Relaxed structures from a DFT study of these cases:
- an Al dangling bond (backed by three N) with added OH near the interface of Si3N4 on the polar faces of Al0.25Ga0.75N
- an Al dangling bond (backed by three N) near the interface of Si3N4 on the polar faces of Al0.25Ga0.75N

They can include metastable forms and reference structures, such as a clean host or a free molecule. Learned potentials proposed many of the starting structures, and made any amorphous part.

A periodic cell (Al20Ga55H21N146OSi50), relaxed in HSE06:
293
Lattice="11.4786 0 0 -0.4415 11.4701 0 -0.3003 -0.2072 23.7841" pbc="T T T"
H 7.294 10.313 0.017
N 10.198 1.202 0.472
N 0.039 6.632 0.532
N 9.173 4.409 0.677
N 6.992 1.981 0.796
N 3.832 2.716 0.83
N 0.751 3.523 0.835
N 6.09 5.028 0.763
N 2.124 8.9 0.84
N 10.563 9.682 0.823
N 4.306 11.076 0.769
N 8.305 7.373 0.917
N 5.244 8.042 0.911
N 1.637 0.416 0.953
N 3.101 5.807 0.958
N 7.471 10.42 1.004
Ga 8.743 2.499 1.241
Ga 10.14 7.858 1.33
Al 9.252 10.97 1.315
Ga 6.539 0.275 1.418
Ga 3.363 0.894 1.431
Al 0.406 1.679 1.353
Ga 5.688 3.192 1.393
Ga 10.952 4.873 1.391
Ga 7.833 5.574 1.44
Ga 1.788 7.051 1.37
Al 0.839 10.19 1.418
Ga 2.579 4.096 1.454
Al 4.764 6.269 1.451
Ga 6.988 8.631 1.542
Ga 3.901 9.329 1.491
N 8.792 2.516 3.248
N 9.228 10.937 3.231
N 0.358 1.756 3.268
N 10.964 4.847 3.304
N 10.102 7.84 3.289
N 0.862 10.075 3.325
N 6.528 0.204 3.365
N 3.495 0.954 3.377
N 5.663 3.322 3.351
N 2.576 4.055 3.4
N 7.826 5.547 3.362
N 4.827 6.329 3.371
N 1.733 7.112 3.365
N 6.949 8.612 3.448
N 3.899 9.32 3.415
Ga 1.688 0.446 3.909
Ga 10.098 1.242 3.935
Ga 6.998 2.012 3.922
Ga 9.203 4.287 3.945
Al 3.042 5.829 3.915
Ga 10.547 9.646 3.925
Ga 3.905 2.755 3.981
Ga 0.803 3.521 3.959
Al 6.089 5.056 3.971
Ga -0.033 6.608 3.988
Ga 8.331 7.341 3.975
Al 5.217 8.078 4.011
Al 2.14 8.852 3.991
Ga 7.454 10.434 3.965
Ga 4.347 11.142 4.028
N 3.001 5.842 5.842
N 1.696 0.459 5.883
N 10.097 1.226 5.887
N 6.988 1.957 5.893
N 3.897 2.75 5.921
N 0.775 3.544 5.913
N 9.252 4.3 5.894
N 6.108 5.042 5.856
N -0.03 6.558 5.937
N 8.336 7.359 5.91
N 5.194 8.127 5.89
N 2.167 8.848 5.891
N 10.535 9.648 5.874
N 7.423 10.453 5.915
N 4.372 11.126 5.978
Al 6.551 0.211 6.526
Ga 3.458 0.963 6.55
Ga 0.386 1.737 6.544
Ga 8.761 2.499 6.503
Ga 5.67 3.257 6.527
Ga 2.571 4.051 6.513
Al 10.983 4.801 6.516
Ga 7.874 5.557 6.494
Ga 4.775 6.318 6.512
Al 1.724 7.091 6.486
Ga 10.114 7.872 6.529
Ga 6.977 8.643 6.502
Al 3.896 9.362 6.518
Ga 0.832 10.141 6.534
Ga 9.211 10.914 6.535
N 6.542 0.214 8.43
N 8.755 2.503 8.442
N 10.991 4.79 8.411
N 7.828 5.552 8.43
N 1.728 7.091 8.377
N 6.947 8.625 8.447
N 3.924 9.325 8.408
N 3.433 0.998 8.508
N 0.418 1.698 8.514
N 5.633 3.283 8.485
N 2.614 4.006 8.472
N 4.828 6.313 8.471
N 10.106 7.908 8.47
N 0.847 10.18 8.502
N 9.212 10.91 8.484
Ga 9.199 4.308 9.024
Al 6.107 5.031 9.048
Ga -0.038 6.601 9.022
Ga 8.314 7.358 9.014
Al 5.224 8.087 9.026
Al 1.726 0.443 9.13
Ga 10.081 1.234 9.087
Ga 6.982 1.997 9.087
Al 3.9 2.756 9.093
Ga 0.845 3.517 9.114
Ga 3.023 5.812 9.087
Ga 2.155 8.854 9.104
Ga 7.43 10.407 9.085
Ga 4.317 11.13 9.056
Ga 10.561 9.692 9.183
N 9.195 4.312 10.948
N 6.128 4.998 10.943
N -0.019 6.637 10.947
N 8.342 7.379 10.922
N 5.212 8.081 10.915
N 1.701 0.435 11.032
N 10.061 1.299 11.023
N 3.903 2.762 10.993
N 2.963 5.837 11.035
N 7.436 10.412 11.05
N 4.274 11.041 10.996
N 7.039 1.98 11.059
N 0.82 3.492 11.107
N 2.177 8.803 11.074
N 10.557 9.753 11.201
Ga 10.969 4.859 11.522
Ga 6.469 0.167 11.593
Al 0.362 1.687 11.557
Al 8.789 2.578 11.574
Ga 5.668 3.225 11.623
Ga 7.862 5.618 11.579
Ga 4.781 6.267 11.556
Ga 10.098 7.899 11.6
Ga 6.984 8.595 11.563
Al 3.926 9.261 11.595
Ga 3.473 0.957 11.677
Al 1.667 7.069 11.674
Ga 2.601 4.051 11.776
Ga 9.143 11.037 11.756
Ga 0.937 10.121 11.85
O 0.218 1.371 13.246
H 3.628 1.091 13.261
N 6.096 0.036 13.429
N 8.94 2.944 13.383
N 10.792 5.199 13.451
N 8.074 5.765 13.494
N 5.001 6.097 13.455
N 1.386 7.151 13.547
N 9.984 7.813 13.494
N 6.972 8.271 13.45
N 4.051 8.683 13.552
N 5.565 3.134 13.737
N 2.935 4.271 13.661
N 9.018 0.003 13.807
H 0.996 1.158 13.791
N 1.562 9.825 13.824
H 6.534 3.398 13.944
H -0.022 4.542 13.883
Si 9.149 4.562 13.93
H 4.257 9.616 13.944
Si 8.389 7.407 14.006
Si 5.482 7.607 14.04
Si -0.223 6.839 14.114
Si 4.536 4.647 14.217
H 0.36 2.713 14.287
Si 2.378 8.342 14.312
H 9.323 10.983 14.347
Si 5.636 1.362 14.47
Si 6.958 11.194 14.49
Si 8.858 1.722 14.566
N 0.533 3.409 15.028
Si 2.157 3.908 15.13
Si 0.892 10.572 15.137
N 7.277 1.39 15.158
N 1.544 0.782 15.399
N 9.194 4.322 15.599
N 10.671 10.651 15.553
N 3.357 2.746 15.713
N 8.458 7.853 15.714
N 4.671 0.484 15.775
N 10.087 1.842 15.801
N 5.684 7.655 15.752
N 6.585 10.181 15.788
N 4.69 4.839 15.948
N -0.394 6.791 15.868
Si 10.602 3.466 16.044
N 2.804 8.048 16.006
Si -0.108 0.809 16.152
Si 3.042 1.182 16.156
H 9.022 5.113 16.202
N 1.938 5.258 16.261
Si 7.029 8.59 16.289
Si 4.369 7.933 16.744
Si 4.525 3.351 16.844
Si 9.798 7.584 16.751
N 1.275 10.011 16.77
Si 5.271 10.869 16.78
H 6.412 2.069 16.932
Si 0.481 5.754 17.01
Si 3.43 5.401 17.059
Si -0.374 10.201 17.172
N 4.239 9.58 17.377
N 11.055 4.223 17.482
Si 2.509 9.155 17.456
N 5.682 2.369 17.583
H 6.807 6.054 17.7
N 2.595 1.358 17.795
N 10.287 8.915 17.799
N -0.144 0.319 17.875
N 9.396 6.436 17.948
N 6.841 0.127 18.034
N 4.047 6.709 17.953
N 7.075 8.774 18.006
N 3.489 4.013 18.065
H 2.046 0.618 18.205
N 0.598 6.752 18.444
H 8.754 2.146 18.512
Si 7.927 5.998 18.654
Si 7.364 10.366 18.732
Si 2.67 2.737 18.801
Si 10.057 3.896 18.919
Si 5.9 1.287 19.011
N 9.646 2.214 18.992
N 8.352 4.436 19.205
Si 10.564 6.519 19.232
N 2.11 8.845 19.192
Si 10.36 0.69 19.288
N 8.972 10.677 19.36
Si 10.1 9.3 19.497
Si 6.497 8.13 19.569
Si 4.269 6.285 19.673
N 4.977 -0.059 19.811
N 1.296 3.035 19.827
Si 1.598 7.267 19.792
N 10.929 4.986 19.942
N 3.809 2.301 19.985
N 5.419 4.912 20.03
N 2.559 5.864 20.128
N 7.493 6.867 20.103
N 4.89 7.931 20.121
N 6.392 2.49 20.226
N 9.893 7.777 20.178
N 6.636 9.758 20.17
Si 7.101 4.059 20.297
N 2.136 0.322 20.361
N -0.029 9.892 20.441
Si 1.717 10.065 20.427
Si 1.123 4.663 20.471
Si 4.89 3.374 20.613
Si 3.769 0.737 20.655
Si 4.781 9.745 20.652
Si 1.127 1.603 20.908
N 10.988 0.937 21.004
H -0.384 10.706 20.956
Si 8.686 7.376 21.323
N 0.693 7.365 21.404
H 0.147 8.224 21.354
N 3.139 9.893 21.52
Si 7.259 10.095 21.768
N 8.372 0.279 22.021
N 7.344 4.326 22.035
N 0.771 4.83 22.185
N 9.54 6.031 22.216
N 8.195 8.745 22.177
H 7.567 0.827 22.339
N 4.066 0.943 22.332
N 4.505 3.647 22.269
N 5.53 10.153 22.253
Si 9.809 1.256 22.38
N 1.666 2.299 22.395
N 10.106 3.036 22.383
H 5.462 6.142 22.394
Si -0.172 6.239 22.494
Si 8.955 4.406 22.689
Si 5.76 4.752 22.793
Si 4.051 10.831 22.804
Si 3.42 2.415 22.894
Si 0.366 3.35 22.896
H 1.892 8.681 23.604
H 10.214 9.457 23.585
H 7.951 7.329 23.692
H 4.975 7.885 23.676
